Calculated properties

- zirconium disulphide (ZrS₂) (R3̄m), 2D form, 4 layers: r2SCAN+D3(BJ)-ATM directionally averaged hole effective mass (harmonic mean) 1.365 m₀
- ordered In₀.₇₅Ga₀.₂₅Se (Cm), 2D form, 2 layers: rVV10 directionally averaged hole effective mass (harmonic mean) 1.814 m₀
- Cd₄AtCl₇ (P1): optPBE-vdW (remark: doubtful) directionally averaged hole effective mass (harmonic mean) 1.908 m₀
- Al₄Cu₂AsPSe₄ (C222): HSE directionally averaged hole effective mass (harmonic mean) 0.429 m₀
- K4Si2AsP3 (Cm): GGA-PBEsol directionally averaged hole effective mass (harmonic mean) 0.864 m₀, shear modulus (VRH average) 12.73 GPa, polycrystalline Young's modulus (Hill) 32.79 GPa, highest Γ-point phonon frequency of the simulation cell 476.9 cm⁻¹, mixing enthalpy with respect to Ibam K₂SiP₂ and Ibam K₂SiAs₂ 1.430 meV atom⁻¹, VRH Poisson's ratio 0.288
- Zn₄BeS₃Te₂ (R3m): EV93 directionally averaged hole effective mass (harmonic mean) 0.354 m₀
- MoKCs₂Br₃Cl₃ (Fmm2): HSE (remark: doubtful) directionally averaged hole effective mass (harmonic mean) 3.095 m₀
- InSbTe₃ (Pnma), 2D form, 2 layers: rVV10 directionally averaged hole effective mass (harmonic mean) 0.620 m₀
- Ga₆InAl₃P₁₀ (P1): HSE directionally averaged hole effective mass (harmonic mean) 0.263 m₀, mixing enthalpy with respect to Imm2 In₂Ga₃P₅ and Imm2 Al₂Ga₃P₅ 0.691 meV atom⁻¹
- KBiSeTe (R3m): DFT-LDA (remark: doubtful) directionally averaged hole effective mass (harmonic mean) 1.657 m₀
- Ge₂SnSi₃C₆ (P1): r²SCAN directionally averaged hole effective mass (harmonic mean) 0.366 m₀
- Ga₅InTeSe₅ (Cm): PBEsol+D3 directionally averaged hole effective mass (harmonic mean) 0.242 m₀
- Pb₂KC₂O₆F (P6₃/mmc), 2D form, 2 layers: rVV10 directionally averaged hole effective mass (harmonic mean) 1.923 m₀
- Ga₂Al₂In₂Te₅Se (Cm): rev-vdW-DF2 directionally averaged hole effective mass (harmonic mean) 0.303 m₀, mixing enthalpy with respect to Cm In₂Ga₄Te₅Se and Cm In₂Al₄Te₅Se 1.802 meV atom⁻¹
- B₄P₃N (Imm2): M06-SX directionally averaged hole effective mass (harmonic mean) 0.335 m₀
- Cd₂Ac₂AsPO₂ (Imma): r²SCAN directionally averaged hole effective mass (harmonic mean) 0.349 m₀, mixing enthalpy with respect to P4/nmm AcCdPO and P4/nmm AcCdAsO 1.442 meV atom⁻¹
- nickel(IV) oxide (NiO₂) (P6₃mc), 2D form, 3 layers: optPBE-vdW directionally averaged hole effective mass (harmonic mean) 3.040 m₀
- SnGeSi₂O₈ (P1): r²SCAN (remark: doubtful) directionally averaged hole effective mass (harmonic mean) 2.916 m₀
- HgNaCsTe₂ (I4̄m2): GGA-PBEsol directionally averaged hole effective mass (harmonic mean) 0.133 m₀, shear modulus (VRH average) 10.31 GPa, polycrystalline Young's modulus (Hill) 26.12 GPa, elastic stiffness constant C11 38.60 GPa, elastic stiffness constant C12 10.38 GPa
- AuAgCs₂Cl₂Br₄ (I4/mmm): r²SCAN directionally averaged hole effective mass (harmonic mean) 0.325 m₀
- SnZnKCs (Ama2): GGA-PBEsol directionally averaged hole effective mass (harmonic mean) 1.538 m₀, shear modulus (VRH average) 5.49 GPa, polycrystalline Young's modulus (Hill) 14.54 GPa, VRH Poisson's ratio 0.324, v_L (polycrystal) 2.339 km s⁻¹
- TlCaI₃ (P2₁/m), 2D form, 4 layers: vdW-DF-cx directionally averaged hole effective mass (harmonic mean) 1.671 m₀
- Al₂Se₂S (P1): r²SCAN directionally averaged hole effective mass (harmonic mean) 1.029 m₀, mixing enthalpy with respect to Imm2 Al₂S₃ and Imm2 Al₂Se₃ 5.299 meV atom⁻¹
- Mg₅CaAs₄ (P3̄m1): r2SCAN+D4 directionally averaged hole effective mass (harmonic mean) 0.271 m₀
- GaAl3As2Sb2 (Pm): r²SCAN directionally averaged hole effective mass (harmonic mean) 0.305 m₀, shear modulus (VRH average) 38.75 GPa, polycrystalline Young's modulus (Hill) 96.80 GPa, VRH Poisson's ratio 0.249, estimated Vickers hardness (empirical correlation) 5.851 GPa, v_L (polycrystal) 5.158 km s⁻¹
- GaZn₂NO₂ (Cmc2₁): GGA-PBEsol directionally averaged hole effective mass (harmonic mean) 0.568 m₀
- Cd₂BaCs₂Te₄ (C2/m): r²SCAN (remark: doubtful) directionally averaged hole effective mass (harmonic mean) 0.787 m₀
- YSiGeTaO₈ (I4̄m2): DFT-LDA directionally averaged hole effective mass (harmonic mean) 2.445 m₀
- NbTaLu₂O₈ (P2): r²SCAN directionally averaged hole effective mass (harmonic mean) 1.780 m₀, mixing enthalpy with respect to P2/c LuTaO₄ and P2/c LuNbO₄ 0.604 meV atom⁻¹
- MnSrTeO₆ (P312): GGA-PBEsol directionally averaged hole effective mass (harmonic mean) 3.686 m₀, shear modulus (VRH average) 50.52 GPa, polycrystalline Young's modulus (Hill) 130.8 GPa, elastic stiffness constant C11 231.8 GPa, elastic stiffness constant C12 104.4 GPa, elastic stiffness constant C13 58.15 GPa
- ZnBa₂NSb (P2₁/m): GGA-PBEsol directionally averaged hole effective mass (harmonic mean) 0.222 m₀
- PtNa₂Te₂ (Cmc2₁): r²SCAN directionally averaged hole effective mass (harmonic mean) 0.774 m₀